SiH₃Cl/NiAl(110), clean surface, 1.08 intact molecules per nm² by vdW-DF2 (remark: partly dissociated, with a bond stretched by over 18%; at best metastable, as a reacted form is lower in r2SCAN+rVV10) => closest bonding distance of adsorbate Si to surface Ni 2.37 Å
cyclo[CH(SiCl)CHCHCHCH] adsorbed on Ni/Si-terminated NiSi(010) (axes b < a < c) by rev-vdW-DF2 => shortest interfacial Si–Ni bond, adsorbate Si to surface Ni 2.33 Å, d_min(Si_ads-Si_surf) 2.33 Å, shortest interfacial C–Si bond, adsorbate C to surface Si 1.93 Å, shortest interfacial C–Ni bond, adsorbate C to surface Ni 2.15 Å, d_Cl–Si of the adsorbed species 2.11 Å, d_Si–C of the adsorbed species 1.96 Å
adsorbed SiHCH₃ on the Ni-terminated (100) surface of δ-Ni₂Si (axis convention b < a < c) by rev-vdW-DF2 => shortest interfacial Si–Ni bond, adsorbate Si to surface Ni 2.23 Å, d_min(Si_ads-Si_surf) 2.86 Å, shortest interfacial H–Ni bond, adsorbate H to surface Ni 1.61 Å, d_C–H of the adsorbed species 1.10 Å, d_C–Si of the adsorbed species 1.89 Å, d_Si–H of the adsorbed species 1.69 Å